DFT results

We ran r2SCAN+rVV10 on a slab model of the orthorhombic Pca21 HfO₂ (100) surface (free-standing, 6 cation layers) (top and bottom surfaces each with 2 adsorbed HCl per 25 Å² cell, polar direction c) (remark: not checked against measurements) and found that its cation layer 1 effective coordination number (layers numbered from the surface, mean of top and bottom) is 6.5, its cation layer 2 effective coordination number (layers numbered from the surface, mean of top and bottom) is 6.7 and its cation layer 3 effective coordination number (layers numbered from the surface, mean of top and bottom) is 6.7.
When a slab model of the orthorhombic Pbcn Hf₀.₅Zr₀.₅O₂ (111) surface (free-standing, 4 cation layers) (pristine surface, alternating planes of hafnium and zirconium, indexed using lattice parameters 4.9, 5.7 and 5.2 Å) is calculated with r2SCAN+rVV10 (remark: not checked against measurements; it may have no barrier to the lower form; only metastable), the cation layer 1 effective coordination number (layers numbered from the higher-vacuum-level side) is 4.9, the cation layer 2 effective coordination number (layers numbered from the higher-vacuum-level side) is 5.8, the cation layer 3 effective coordination number (layers numbered from the higher-vacuum-level side) is 5.8 and the cation layer 4 effective coordination number (layers numbered from the higher-vacuum-level side) is 4.9.
When an isolated slab with 5 metal-atom layers built from bulk P42/nmc ZrO₂ in the (101) orientation (top and bottom surfaces each with 1 additional O bonded as peroxide per 45 Å² in-plane cell, indices in the 3.6 × 3.6 × 5.2 Å basis) is calculated with r2SCAN+rVV10 (remark: not checked against measurements), the cation layer 1 effective coordination number (layers numbered from the surface, mean of top and bottom) is 6.1, the cation layer 2 effective coordination number (layers numbered from the surface, mean of top and bottom) is 6.9 and the cation layer 3 effective coordination number (layers numbered from the surface, mean of top and bottom) is 6.9.
When an isolated TiO₂(112) slab of 6 cation layers cleaved from bulk anatase (I41/amd) (surface substitution 3 O → 2 N, coverage 1 per 29 Å² on each side) is calculated with r2SCAN+rVV10 (remark: not checked against measurements), the cation layer 1 effective coordination number (layers numbered from the surface, mean of top and bottom) is 3.9, the cation layer 2 effective coordination number (layers numbered from the surface, mean of top and bottom) is 5.7 and the cation layer 3 effective coordination number (layers numbered from the surface, mean of top and bottom) is 5.9.